{"compound": "adsorbate-free Cu(111) against model SiOCH (methylated a-SiO₂, 2.8 Si-bound CH₃ and 1.4 OH per square nanometre)", "system": "initial uptake of (diisopropylamino)silane after the inhibitor aniline (100 Pa; a layer with a one-molecule gap in each cell wherever it stays), precursor partial pressure 10 Pa", "method": "transition-state theory on r2SCAN+rVV10 (no better than guessing on published processes)", "remark": "this method missed its lab check on sticking probabilities; first steps on ideal surfaces, not a film's selectivity; one patch of a glass that a learned potential made; the slab may have a lower form; this approach missed its lab check on selectivity; uptake on Cu(111) is rough; uptake on SiOCH is rough", "log10 of the uptake rate on Cu(111) over that on SiOCH (150 °C)": -18.0, "log10 of the uptake rate on Cu(111) over that on SiOCH (250 °C)": -14.3, "log10 of the uptake rate on Cu(111) over that on SiOCH (350 °C)": 4.6}